Calculated properties

Task: estimate the PBE result for GdZn in Pm-3m.
Answer: lattice parameter a 3.607 Å, volumetric mass density 7.880 g/cm3, mean nearest-neighbour distance 3.123 Å and shortest nearest-neighbor distance 3.123 Å
In the lab, it shows a = 3.6 Å (CsCl type, powder, 302 K, X-ray diffraction) and a density of 7.923 g/cm³ (CsCl type, powder, 302 K, X-ray diffraction).

Q: What does r²SCAN give for Cu(Au) (next to 2 Ag and 10 Au) in AgAu7 in Fm-3m, #225 (sublattice concentration 1/28)?
A: The lattice parameter a is 8.221 Å, the average distance from the dopant site to its 12 nearest neighbors is 2.857 Å and the volume change per atom is -0.897 %.

Q: What does PBEsol give for In(Si) (site 1 of 2) in Ge3Si3N8 in C2, #5 (sublattice concentration 1/6)?
A: The lattice parameter a is 9.472 Å, the cell length b is 6.826 Å, the c is 6.617 Å, the average distance from the dopant site to its 4 nearest neighbors is 2.089 Å and the volume change per atom is 4.474 %.

Q: What does PBEsol give for Hg(Al) in In2AlN3 in P3m1, #156 (sublattice concentration 1/4)?
A: The lattice parameter a is 3.429 Å, the c is 8.395 Å, the average distance from the dopant site to its 4 nearest neighbors is 2.288 Å and the volume change per atom is 3.501 %.

Q: What does PBEsol give for Pb substituting for Y in YGaN2 in P-4m2 (1 in 8)?
A: The lattice parameter a is 3.452 Å, the c is 4.867 Å, the average distance from the dopant site to its 4 nearest neighbors is 2.238 Å and the volume change per atom is 0.402 %.

Task: estimate the r²SCAN result for Mo(Hf) in Hf2Zr2C3N in R-3m, #166 (sublattice concentration 1/8).
Answer: lattice parameter a 3.277 Å, c 32.12 Å, average distance from the dopant site to its 6 nearest neighbors 2.285 Å and volume change per atom -0.897 %

Task: estimate the PBE result for HfZr3O8 in P1, #1.
Answer: lattice parameter a 5.183 Å, cell length b 5.234 Å and c 5.370 Å

Q: What does PBEsol give for Cu2ZnSnSSe3 in P1, #1?
A: The lattice parameter a is 5.589 Å, the cell length b is 5.592 Å, the c is 6.835 Å, the volumetric mass density is 5.512 g/cm3, the mean nearest-neighbour distance is 2.344 Å and the mean interatomic distance between selenium and its 4 nearest neighbouring atoms is 2.458 Å.

Q: What does r²SCAN give for C substituting for N (site 1 of 8) in SnGe3Si2N8 in Pm (12.5% C)?
A: The lattice parameter a is 8.010 Å, the cell length b is 3.047 Å, the c is 8.226 Å, the average distance from the dopant site to its 3 nearest neighbors is 1.960 Å and the volume change per atom is 1.810 %.

Q: What does PBE give for B(Si) (site 2 of 5) in CSi5 in P3m1, #156 (sublattice concentration 1/20)?
A: The lattice parameter a is 3.537 Å, the c is 8.924 Å, the average distance from the dopant site to its 4 nearest neighbors is 2.007 Å and the volume change per atom is -4.963 %.

Task: estimate the PBEsol result for PdSb2 in Pa-3, #205.
Answer: lattice parameter a 6.461 Å
Experimentally, it has a = 6.459 Å (pyrite).

Task: estimate the r²SCAN result for S(N) (4-fold site) in AlBN2 in Pm, #6 (sublattice concentration 1/16).
Answer: lattice parameter a 3.202 Å, cell length b 2.825 Å, c 4.740 Å, average distance from the dopant site to its 2 nearest neighbors 1.962 Å and volume change per atom 5.847 %

Q: What does PBEsol give for CsRbSnCl6 in F-43m, #216?
A: The lattice parameter a is 10.22 Å.

Q: What does r²SCAN give for Ag substituting for Pt (6-fold site) in BaPt5 in P6/mmm (6.67% Ag)?
A: The lattice parameter a is 5.578 Å, the c is 4.349 Å, the average distance from the dopant site to its 6 nearest neighbors is 2.759 Å and the volume change per atom is 0.632 %.

Task: estimate the PBE result for Ge(Ga) in GaAl2N3 in P6_3mc, #186 (sublattice concentration 1/8).
Answer: lattice parameter a 3.163 Å, c 15.37 Å, average distance from the dopant site to its 4 nearest neighbors 1.962 Å and volume change per atom 0.791 %

Q: What does r²SCAN give for Al4P3Sb in P1, #1?
A: The lattice parameter a is 3.988 Å, the cell length b is 6.911 Å and the c is 6.918 Å.